{"compound": "tetragonal Ba2HfNbO6", "space_group": "No. 123", "system": "strained +6.75% in shear between [001] and [110]", "method": "LAK", "electronic density of states near the Fermi level (within about 0.2 eV) [states/eV per atom]": 0.236}